Calculated properties

crystal, symmetry, system, functional, a-axis length [Å], c-axis lattice parameter [Å], volumetric mass density [g cm⁻³], mean nearest-neighbor separation [Å]
CrHgO2, R-3m, spins parallel, PBEsol, 2.903, 21.77, 8.921, 2.116